Calculated properties

crystal & system & functional & remark & C_Q(¹⁷O) [MHz] \\
\hline
non-crystalline InGaZnO$_4$ & O atom (bonded to 2 Ga and 1 Zn at 1.83 to 1.99 Å), defect-free, quenched sample 5 & r2SCAN with semicore states & such values missed their lab check; a learned potential made the glass; the sign means little, as η is near 1 & -5.70 \\